DFT results

revTPSS predicts that B on the Si site (BSi) (site 1 of 2) in InCuSi2O6 (R3) (substituted fraction x = 1/8) has a net magnetic moment of the simulation cell (spin only) of 1 Bohr magnetons and a maximum atom-resolved spin moment of 0.336 Bohr magnetons.